formula; system; functional; remark; result
a-InGaZnO4 model prepared by cooling at 3 K/ps; O atom (neighbours Ga at 1.84 Å (which has 4 O), Ga at 1.86 Å (4 O), In at 2.16 Å (5 O)), pristine structure from quench run 6, 1 eV line broadening, absolute energy scale set by the measured peak of ZnO; LAK with a full core hole on r2SCAN geometries; "not checked against measurements; a learned potential made the glass"; "O K-edge XANES peak height (absolute cross section, peak 1 of 3) 1.09 Mb; X-ray absorption cross-section σ at the 2nd of 3 O K-edge peaks 0.75 Mb; O K-edge absorption cross section at the 3rd of 3 peaks 0.44 Mb"
amorphous oxide with a metal composition of In:Ga:Zn = 3:2:1; "O atom (neighbours Ga at 1.84 Å (which has 4 O), In at 2.11 Å (6 O), In at 2.14 Å (5 O); 2.73 Å from the defect) at an O vacancy (charge 0; the missing O was bonded to 1 In and 2 Ga; nearest metals In at 1.7 Å, Ga at 1.8 Å, Ga at 2.6 Å, Ga at 3.1 Å and In at 3.8 Å), 1 eV broadening, energies calibrated against the measured ZnO peak"; LAK with a full core hole on r2SCAN geometries; "not checked against measurements; a learned potential made the glass"; "O K-edge XANES peak height (absolute cross section, peak 1 of 5) 1.08 Mb; X-ray absorption cross-section σ at the 2nd of 5 O K-edge peaks 0.82 Mb; O K-edge absorption cross section at the 3rd of 5 peaks 0.52 Mb; O K-edge NEXAFS peak height (absolute cross section, 4th of 5 peaks) 0.51 Mb; O K-edge NEXAFS peak height (absolute cross section, 5th of 5 peaks) 0.37 Mb"
a-In-Ga-O (cation ratio In:Ga = 1:5); O atom (neighbours Ga at 1.81 Å (which has 4 O), Ga at 2.03 Å (6 O), In at 2.20 Å (5 O)), pristine structure from quench run 1, 1 eV line broadening, absolute energy scale set by the measured peak of ZnO; LAK with a full core hole on r2SCAN geometries; "not checked against measurements; a learned potential made the glass"; "O K-edge XANES peak height (absolute cross section, peak 1 of 4) 1.19 Mb; X-ray absorption cross-section σ at the 2nd of 4 O K-edge peaks 0.76 Mb; O K-edge absorption cross section at the 3rd of 4 peaks 0.59 Mb; O K-edge NEXAFS peak height (absolute cross section, 4th of 4 peaks) 0.30 Mb"
amorphous oxide with a metal composition of In:Ga:Zn = 2:3:1; "O atom (neighbours Ga at 1.81 Å (which has 4 O), In at 2.14 Å (5 O), In at 2.17 Å (4 O); 3.38 Å from the defect) at an O vacancy (charge 0; the missing O was bonded to 3 In; nearest metals In at 1.8 Å, In at 2.0 Å, In at 2.5 Å, Zn at 3.4 Å and Ga at 3.5 Å), 1 eV broadening, energies calibrated against the measured ZnO peak"; LAK with a full core hole on r2SCAN geometries; "not checked against measurements; a learned potential made the glass"; "O K-edge XANES peak height (absolute cross section, peak 1 of 3) 0.88 Mb; X-ray absorption cross-section σ at the 2nd of 3 O K-edge peaks 0.90 Mb; O K-edge absorption cross section at the 3rd of 3 peaks 0.50 Mb"